First-principles data

LiZn₂ in P6₃/mmc | GGA-PBE | mass density: 4.759 g/cm³ | mean nearest-neighbor separation: 2.681 Å | lattice parameter along the a axis: 5.156 Å | c-axis lattice parameter: 8.347 Å | mean bond length between the Li site and its 16 nearest neighbours: 3.044 Å